InGaZnO4 quenched into the amorphous state at 270 K ps⁻¹, Zn atom (bonded to 4 O; 3.85 Å from the defect) at an O vacancy (charge +2; the missing O was bonded to 1 In, 1 Ga and 2 Zn; nearest metals In at 2.2 Å, Ga at 2.4 Å, Zn at 2.4 Å, Zn at 2.5 Å and In at 3.6 Å) by DFT-r2SCAN (remark: such values missed their lab check; a learned potential made the glass) => C_Q(⁶⁷Zn) 23.9 MHz, electric-field-gradient (EFG) asymmetry η 0.29
a-InGaZnO (In:Ga:Zn = 2:1:1), Zn atom (bonded to 4 O at 1.93 to 2.02 Å), undefected host, quenched structure no. 2 by LAK on r²SCAN geometries (remark: such values missed their lab check; a learned potential made the glass) => C_Q(⁶⁷Zn) -17.3 MHz